DFT results

Within r2SCAN+rVV10, glassy 46Al2O3–54ZrO2 (mol%) (remark: a learned potential made the glass) is found to have a density ρ of 4.22 g/cc.
Within r2SCAN+rVV10, amorphous Si31Al29B27Zr13 oxide (remark: a learned potential made the glass) is found to have a density ρ of 2.791 g/cc, an elastic modulus of 76.826 GPa, a mean coordination of the cations of 4.115, a bond length (mean) of 1.718 Å and a formation energy E_f of -2.982 eV/atom.
amorphous Ge43Se20Te20S17 was studied in r2SCAN+rVV10 (remark: a learned potential made the glass), where its density ρ equals 4.563 g/cc, its elastic modulus equals 24.511 GPa, its mean number of nearest neighbours equals 2.830, its bond length (mean) equals 2.475 Å and its formation energy E_f equals -0.101 eV/atom.
glassy Si11Sb8Se81 was studied in a learned potential, where its density ρ equals 4.024 g/cc and its number density of atoms equals 31.557 atoms/nm³.
glassy 62.8HfO2–16.3Bi2O3–20.9SiO2 (mol%) was studied in r2SCAN+rVV10 (remark: a learned potential made the glass), where its density ρ equals 8.04 g/cc.
Within r2SCAN+rVV10, glassy 74.3TiO2–20.9PbO–4.7Nb2O5 (mol%) (remark: a learned potential made the glass) is found to have a density ρ of 5.17 g/cc.
amorphous Sn78Ge22 oxide was studied in r2SCAN+rVV10 (remark: a learned potential made the glass), where its density ρ equals 6.16 g/cc.
Within r2SCAN+rVV10, glassy Si0.73Y0.27O1.052N0.542 (remark: a learned potential made the glass) is found to have a density ρ of 3.503 g/cc, an elastic modulus of 135.236 GPa, a mean coordination of the cations of 4.656, a bond length (mean) of 1.926 Å and a formation energy E_f of -2.513 eV/atom.
Within a learned potential, glassy Si14Ge5Te59.1Se21.9 is found to have a density ρ of 4.653 g/cc, a number density of atoms of 27.945 atoms/nm³ and a mean number of nearest neighbours per atom of 2.486.
amorphous In80Al13Zn7 oxide was studied in r2SCAN+rVV10 (remark: a learned potential made the glass), where its density ρ equals 6.50 g/cc.
Within a learned potential, glassy 55.7Al2O3–33Y2O3–11.3SiO2 (mol%) is found to have a density ρ of 3.784 g/cc, a number density of atoms of 78.748 atoms/nm³ and an average cation CN of 5.100.
Within r2SCAN+rVV10, glassy 72SiO2–14.3B2O3–13.7ZnO (mol%) (remark: a learned potential made the glass; the cells have voids) is found to have a density ρ of 2.40 g/cc.
Within r2SCAN+rVV10, glassy 35.1Ta2O5–28.4TiO2–27GeO2–9.5HfO2 (mol%) (remark: a learned potential made the glass) is found to have a density ρ of 6.28 g/cc.
Within r2SCAN, melt-quenched amorphous W67B33 (remark: a learned potential made the glass) is found to have a density ρ of 16.4 g/cc.
amorphous Si69Ca31 oxynitride with 52% N was studied in r2SCAN+rVV10 (remark: a learned potential made the glass), where its density ρ equals 2.84 g/cc.
glassy Ge37Si8Se55 was studied in a learned potential, where its density ρ equals 4.317 g/cc, its number density of atoms equals 35.833 atoms/nm³ and its mean number of nearest neighbours per atom equals 2.896.
glassy Si17As11Te72 was studied in a learned potential, where its density ρ equals 4.903 g/cc, its number density of atoms equals 28.150 atoms/nm³ and its mean number of nearest neighbours per atom equals 2.554.
Within a learned potential, amorphous Mg52Al34Si14 oxide is found to have a density ρ of 2.834 g/cc, a number density of atoms of 84.416 atoms/nm³ and an average cation CN of 4.508.
Within a learned potential, glassy Si0.49Al0.28Ta0.13Sc0.1O1.711N0.109 is found to have a density ρ of 3.297 g/cc, a number density of atoms of 71.588 atoms/nm³ and an average cation CN of 4.379.
Within r2SCAN+rVV10, amorphous Hf47Al33Si20 oxide (remark: a learned potential made the glass) is found to have a density ρ of 6.222 g/cc, an elastic modulus of 133.328 GPa, a mean coordination of the cations of 5.319, a bond length (mean) of 1.949 Å and a formation energy E_f of -3.397 eV/atom.
glassy As12S57Se31 was studied in r2SCAN+rVV10 (remark: a learned potential made the glass), where its density ρ equals 3.003 g/cc, its elastic modulus equals 9.911 GPa, its mean number of nearest neighbours equals 2.110, its bond length (mean) equals 2.220 Å and its formation energy E_f equals 0.063 eV/atom.
Within r2SCAN+rVV10, glassy 34.2In2O3–44.3SnO2–21.5HfO2 (mol%) (remark: a learned potential made the glass) is found to have a density ρ of 7.177 g/cc, an elastic modulus of 117.611 GPa, a mean coordination of the cations of 5.829, a bond length (mean) of 2.116 Å and a formation energy E_f of -2.105 eV/atom.
Within a learned potential, glassy 26.1Al2O3–42.3MgO–14.8Ta2O5–16.9SiO2 (mol%) is found to have a density ρ of 4.284 g/cc, a number density of atoms of 79.924 atoms/nm³ and an average cation CN of 4.784.
Within r2SCAN+rVV10, glassy Al0.8B0.2O1.225N0.183 (remark: a learned potential made the glass) is found to have a density ρ of 2.991 g/cc, an elastic modulus of 153.320 GPa, a mean coordination of the cations of 4.220, a bond length (mean) of 1.757 Å and a formation energy E_f of -2.815 eV/atom.
glassy 45.6HfO2–37.4ZrO2–17Al2O3 (mol%) was studied in r2SCAN+rVV10 (remark: a learned potential made the glass), where its density ρ equals 6.565 g/cc, its elastic modulus equals 136.523 GPa, its mean coordination of the cations equals 5.826, its bond length (mean) equals 2.040 Å and its formation energy E_f equals -3.566 eV/atom.
glassy Ge18Se82 was studied in r2SCAN+rVV10 (remark: a learned potential made the glass), where its density ρ equals 4.201 g/cc, its elastic modulus equals 13.467 GPa, its mean number of nearest neighbours equals 2.360, its bond length (mean) equals 2.373 Å and its formation energy E_f equals -0.075 eV/atom.
glassy Ge39Te40Se21 was studied in r2SCAN+rVV10 (remark: a learned potential made the glass), where its density ρ equals 5.104 g/cc, its elastic modulus equals 25.393 GPa, its mean number of nearest neighbours equals 2.777, its bond length (mean) equals 2.572 Å and its formation energy E_f equals -0.028 eV/atom.
Within r2SCAN+rVV10, glassy Si0.7Al0.3O0.521N0.886 (remark: a learned potential made the glass) is found to have a density ρ of 3.002 g/cc, an elastic modulus of 203.637 GPa, a mean coordination of the cations of 4.069, a bond length (mean) of 1.755 Å and a formation energy E_f of -1.784 eV/atom.
amorphous As13Se56S31 was studied in r2SCAN+rVV10 (remark: a learned potential made the glass), where its density ρ equals 3.623 g/cc, its elastic modulus equals 11.100 GPa, its mean number of nearest neighbours equals 2.127, its bond length (mean) equals 2.298 Å and its formation energy E_f equals 0.056 eV/atom.
Within r2SCAN+rVV10, amorphous Ge17In12Se71 (remark: a learned potential made the glass) is found to have a density ρ of 4.558 g/cc, an elastic modulus of 18.566 GPa, a mean number of nearest neighbours of 2.780, a bond length (mean) of 2.485 Å and a formation energy E_f of -0.252 eV/atom.
Within r2SCAN, amorphous Ni54Co27Zr19 (remark: a learned potential made the glass) is found to have a density ρ of 8.47 g/cc.
glassy 71SiO2–29Ta2O5 (mol%) was studied in a learned potential, where its density ρ equals 4.301 g/cc, its number density of atoms equals 63.035 atoms/nm³ and its average cation CN equals 4.545.